RbPdF3 (space group Pm-3m) by HSE06 -> HSE06-calculated exchange interaction between nearest neighbours (positive favours antiparallel spins) 47.37 meV